Simulation summary

## LiNbO3 in R3c, (10-11) surface, LiNbO3-type structure, 16.9 Å slab, with a stepped cut in a cell of 5.50 × 9.11 Å at 94°, on one of the slab's two faces, for the O atom 0.65 Å below the outermost atom
DFT-r2SCAN results
remark: may depend on the slab's thickness; the slab may have begun to change phase, so it may depend on the thickness
Bader charge: -1.25 e
shortest oxygen-niobium distance: 1.813 Å

## diffusion of Y along the (10-12)[1-210] symmetric tilt GB in hcp Ru
DFT-PBEsol results
remark: the same calculation in r2SCAN missed its lab check
energy barrier for migration along [1-210] of the pair formed by Y on a Ru site and a Ru vacancy: 2.68 eV
energy barrier for migration along [10-1-1] of the pair formed by Y on a Ru site and a Ru vacancy: 4.09 eV

## oxygen loss from adsorbed HCOOH (HCOOH* → CHOH* + O*) on the Rh(111) slab carrying 1.9 preadsorbed C5H4Me groups per nm², supercell area of 1.57 nm²
rev-vdW-DF2 results
remark: not checked against measurements
ΔrE for separately adsorbed species: 0.09 eV

## amorphous SiOₓ with x = 1.5 (modelled as Si44O66), one NH3 molecule, at one cell's bottleneck, in a ring of 7 Si and 5 O atoms, centred 1.57 Å from the nearest atom of the undisturbed glass, closest contact H to O 1.80 Å
PBE0-D3(BJ) on r²SCAN+rVV10 geometries results
remark: not checked against measurements; the glass is a bond-switching model; for the intact gas, which may also react with the glass; a lower path may be missing
permeation activation energy EP (maximum along the most favorable pathway through the glass, measured from the free gas): 0.89 eV
diffusion energy barrier ΔE_diff (top of the easiest pathway through the glass, with the lowest-energy site as zero): 1.54 eV

## OH-covered monoclinic HfO₂(-111) (2.3 terminal OH nm⁻², 2.3 bridging OH nm⁻²), band of the Hf-O stretch of OH bonded to Hf (one mode per cell) at the reacting site after the step (O)2HfCl2* + H2O → (O)2HfCl(OH)* + HCl (earlier: HfCl4 binds at O-H and loses Cl as HCl, then the grafted group loses Cl as HCl to another O-H), 1.3 nm² surface cell
r²SCAN+rVV10 results
remark: such values missed their lab check in r2SCAN+rVV10; the product may have lower forms
ω_harm: 547 cm⁻¹

## uncoated TiN(100) substrate, ordered monolayer of the phosphonic acid C7H9O3P (R-PO(OH)2 → RPO3H* + ½ H2, R = benzyl), 3.2 × 10¹⁴ molecules/cm², 2 per cell
r²SCAN+rVV10 on rev-vdW-DF2 geometries results
remark: this kind of calculation missed its lab check; such changes were mostly too negative
work-function modification Δϕ due to the coating: 0.60 eV

## the gas-phase dissociation Zr(OMe)3(OSiMe3)⁻ → Zr(OMe)3⁻ + OSiMe3
ωB97M-V//ωB97X-D3(BJ) results
remark: not checked against measurements; the ion is at best metastable
0 K dissociation energy: 5.05 eV

## amorphous oxide of In and Ga in the atomic ratio 1:2, O atom (bonded to 1 In and 2 Ga; 2.38 Å from the defect) at interstitial H (charge -1; as H on metal; nearest metals In at 1.8 Å, Ga at 2.3 Å, Ga at 2.5 Å, In at 3.0 Å and In at 3.1 Å)
HSE06 on r²SCAN geometries results
remark: such values missed their lab check; a learned potential made the glass; usually not the lowest form at this charge
¹⁷O quadrupolar coupling constant C_Q: 5.31 MHz

## F-terminated m-ZrO₂(-111) (18.0 F nm⁻²), reaction ZrBr* + F* + HBr(g) → ZrBr2* + HF(g) at a top Zr atom (originally bonded to 6 F; already out on the surface, 6.4 Å from its lattice site), reconstructed surface, 1.33 nm² cell
rev-vdW-DF2//r²SCAN+rVV10 results
remark: not checked against measurements; the surface has many rebuilt forms, and lower ones may exist; the surface is metastable, as it has a lower form
reaction energy of ligand uptake: 0.27 eV

## interstitial O in a non-crystalline In-Ga-Zn mixed oxide (In:Ga:Zn = 1:3:2 by moles of metal)
DFT-HSE06 results
remark: a learned potential made the glass; not checked against measurements; it may sooner change its charge at most sites; a lower hop is often missed
standard deviation over sites of the lowest single-hop barrier (charge 0, the O-O bond passes to another pair of O): 0.23 eV

## OH-terminated α-Al₂O₃(1-102) with 4.1 terminal OH nm⁻² and 4.1 bridging OH nm⁻², band of the antisymmetric deformation of CH3 bonded to Si (6 modes per cell) at the reacting site after the step O-H* + SiMe3(NMe2) → O-SiMe3* + HNMe2, 1.2 nm² surface cell
DFT-PBEsol results
remark: not checked against measurements; the product may have lower forms; rough, from few k-points
per-cell infrared absorption intensity summed over x and y in the surface plane: 7.9 km/mol

## Co(CH3CH(CH3)NCHCNCH(CH3)CH3)(iPr-dad) adsorbed on Co/Si-terminated CoSi2(110), iPr-dad: 1,4-diisopropyl-1,4-diazabutadiene
rev-vdW-DF2 results
maximum Co–N bond distance in the adsorbate: 1.92 Å
maximum C–N bond distance in the adsorbate: 1.49 Å
maximum Co–C bond distance in the adsorbate: 2.17 Å

## ZnSe (F-43m) with Na on 1.56% of the Zn sites (3.4×10²⁰ cm⁻³), periodic array of neutral dopants, at the undoped r2SCAN lattice, no spin-orbit coupling
DFT-r2SCAN results
remark: the same calculation in HSE06 missed its lab check
absorption-edge blueshift of the pristine host in the rigid-band approximation (RBA) at equivalent hole doping: 0.186 eV
plasma effective mass of holes (undoped host, rigid bands, same carrier density): 0.680 m₀
unscreened plasma energy of the undoped host in the rigid-band approximation at the same hole concentration: 0.835 eV

## pristine Si(100) in the p(2×2) buckled-dimer reconstruction after an uptake of 3.4 H atoms nm⁻², recoil ejection of H from the surface, hydrogen at the very top of the slab, attached through 1 H–Si bond, recoiling perpendicularly outward, 0 K, 1.18 nm² cell
HSE06 on r²SCAN geometries results
remark: the same calculation in r2SCAN missed its lab check on differences between elements' cohesive energies
unrelaxed removal energy of neutral H (all atoms fixed): 3.49 eV

## initially bare 4H-SiC(11-20), after adsorbing 11.2 HCl per nm², removal of one surface atom as SiCl4(g), 1.07 nm² cell
HSE06//r²SCAN+rVV10 results
remark: not checked against measurements; a rebuilt layer, which a real surface needn't reach; an upper bound
lowest removal energy found among the sites, with any ligands supplied by the surface: 1.78 eV

## anatase TiO₂ in I4₁/amd, Cu atom occupying a Ti lattice site (CuTi), total magnetic moment 4 μB for q = +1 and 3 μB for q = 0
DFT-HSE06 results
remark: the same atoms are lower as another defect
generalised configuration coordinate offset ΔQ between the +1 and 0 charge states: 2.52 amu^½ Å
maximum atomic displacement between charge states +1 and 0: 0.20 Å

## clean Mo(110), C atom (bonded to 3 H and C; one of 8 alike) of intact adsorbed Ti(OiPr)4, areal coverage of 0.65 per square nanometer
r²SCAN+rVV10 results
bond length d(C-H): 1.09 Å
C-C bond distance: 1.51 Å
height above the topmost non-hydrogen atom of the adsorbate-free surface: 3.7 Å

## cleavage of the In–O bond by HF in water for the In(OH)F(H₂O)-OIn(OH)₂(H₂O) cluster model of In₂O₃, 3 additional explicit H₂O, etchant at 1 mol L⁻¹, path starting with binding of the new group at the metal center
ωB97M-V/SMD//B3LYP-D4 results
remark: this method missed its lab check; includes the metal's uptake of water; the metal may hold too few waters; forms with a further bridge, which can be much lower, were left out
Gibbs free energy of association of the separated reactants into the reactant complex at 25 °C: -82.0 kJ/mol
Gibbs free energy of the first transition state (In-F bond formation) relative to the separated reactants at 25 °C: -48.3 kJ/mol
ΔG(separated reactants → product complex) at 25 °C: -63.9 kJ/mol

## InGaZnO₄ (amorphous, quench rate = 270 K/ps), In atom (bonded to 6 O; 3.93 Å from the defect) at an O vacancy with one H 4.0 Å away (charge +1; as H on metal; the missing O was bonded to 1 In and 2 Zn; the metals nearest to the vacant site are Zn at 1.8 Å, In at 2.2 Å, Zn at 2.3 Å, In at 2.8 Å and Ga at 3.1 Å)
DFT-r2SCAN results
remark: not checked against measurements; a learned potential made the glass; includes a lasting rearrangement of the glass; without the cell's charged background, about 0.2 eV higher per unit of positive charge; with the core hole its sign may differ
initial-state contribution to the In 1s binding energy shift from the average over In atoms in the defect-free film: -0.42 eV
ΔEB(In 1s, initial state) with respect to the same site in the defect-free cell: -0.44 eV

## diamond (C), substitutional vanadium atom, charge -1, spin 1, about Td symmetry, nucleus: C with 4 C at 1.52 to 1.54 Å, 5.06 Å from the atom with the most spin, mean of 12 alike
r²SCAN on HSE06 geometries results
N↑ − N↓ in the atom's Voronoi cell: 0.001 electrons

## amorphous GeS2, reaction Ge-S + HCl → Ge-Cl + H-S of one molecule with one Ge-S bond, at one 2.34 Å bond picked for a low transition state, with the attacked Ge bonded to 2 S, and the leaving S to 2 Ge at an angle of 83° to the bond
r²SCAN+rVV10 results
remark: this method missed its lab check on reaction energies; a learned potential made the glass
reaction energy ΔE referenced to the isolated molecule and the bare glass, negative if favorable: -0.69 eV

## aqueous [CaBr(H₂O)₆]⁺ ion, monocapped octahedral, singlet
ωB97M-V/SMD//B3LYP-D4 with 12 explicit outer waters results
remark: a species may have a lower form
intrinsic atomic orbital charge summed over the explicit outer waters: 0.27 e

## regular Al-O bond near the interface of Al₂O₃ on 4H-SiC(0001), 1.3 Å into the amorphous Al2O3 from interface 1, the Si face, (0001), of 4H-SiC against Al2O3, total charge 0, reaction: Al-O + H2 → Al-H + H-O
RPBE + transition-state theory with a kT/h prefactor results
remark: one path at one site in one model; the bonds that change differ from those named; not checked against measurements
log10 kf (kf in s⁻¹, ZPE-corrected) at 125 °C: -0.2
log10 kf (kf in s⁻¹, ZPE-corrected) at 400 °C: 5.4

## the aqueous cleavage of the Si-Si bond of Si(OH)2-Si on an edge of a ten-atom cage cut from silicon and capped with H, as on a (100) face (a cluster model of silicon) by F⁻ with NH4⁺, 3 further explicit waters, etchant at 1 mol/L, its parts already together, associative path
PBE0-D3(BJ)/SMD//B3LYP-D4 results
remark: this method missed its lab check
Gibbs free energy barrier at 25 °C (largest rise from the reactants or any preceding minimum): 37.8 kJ/mol
log10(k_Eyring/s⁻¹) per bond at 25 °C with 1 mol/L pre-associated etchant: 6.2